According to HSE06 hybrid DFT, BiAsO4 [I41/a] has a calculated E$_g$^dir of 4.59 eV, a calculated electronic band gap E$_g$ with SOC included of 3.87 eV, a density of 7.63 g/cc and a formation energy ΔE$_{cp}$ relative to the most competing phases of 17 meV per atom. Experimentally, it has a density of 7.64 g/cm³ (tetrarooseveltite, scheelite type, from X-ray cell). At the HSE06 hybrid DFT level, Cu2ZnTiS4 [I-4, tetragonal] shows a calculated E$_g$^dir of 2.21 eV and a density of 3.97 g/cc. At the r²SCAN+rVV10 level, SrLuMgInSe5 [Cmc21] shows an average volume per atom of 24.9 Å³ per atom. According to r²SCANh, ZnBe2MoN4 [I-4] has an average volume per atom of 9.8 Å³ per atom. According to r2SCAN meta-GGA, LiMn8Ge3 [Cmcm] has a magnetic moment of 1.11 Bohr magnetons per atom. According to r2SCAN meta-GGA, Cs$_2$CoO$_3$ [#12] (bands: r2scan) has a bandwidth W of the frontier d states of 2.60 eV, a maximum hopping amplitude t$_{max}$ of the frontier d bands of 0.876 eV and a spread in frontier d-orbital energies ε$_d$ of 1.63 eV. According to G0W0 from r²SCAN, RbGeH$_3$ [#11] has a calculated direct–fundamental quasiparticle gap difference (G₀W₀, electron–hole interaction neglected) of 0.09 eV. At the DFT (PBEsol) level, YCo$_3$Ni$_2$ [#191] shows a density of 8.10 g/cc and a Fermi-level density of states of 1.31 per eV per atom. According to r2SCAN meta-GGA, CaRh2As2 [I4/mmm] has a shear modulus G of 32 GPa and an elastic modulus (E) of 87 GPa. According to r2SCAN meta-GGA, CuCo2S3 [C2221] has an average volume per atom of 17.3 Å³ per atom. At the r2SCAN meta-GGA level, CaAl$_2$Sb$_2$O$_7$ [#155] shows a ΔE$_f$ of -2.51 eV per atom. At the r²SCAN+rVV10 level, TlLaSiS$_4$ [#11] shows a K$_0$ of 31 GPa.